The band of the antisymmetric N-H stretch of NH2 bonded to Hf and Si (one mode per cell) at the reacting site after the step N-H* + HfCl4 → N-HfCl3* + HCl on α-cristobalite SiO2(101) with a surface NH2 density of 4.9 nm⁻² (1.6 nm² cell) was studied in HSE06-D3(BJ) (remark: such values missed their lab check in r2SCAN+rVV10; one of several forms of this termination; the product may have lower forms), where its wave number (harmonic) equals 3527 cm-1. Within PBEsol, the band of the wag of BH2 bonded to Ge and Si (one mode per cell) at the reacting site after the step B2H6(g) → BH3* + BH3(g) (at the two atoms of one dimer (bare Si and bare Ge)) on H/Si(001)-(2×1) (fully covered apart from the reacting sites) (2.4 nm² cell) (remark: the product may have lower forms) is found to have a wave number (harmonic) of 752 cm-1.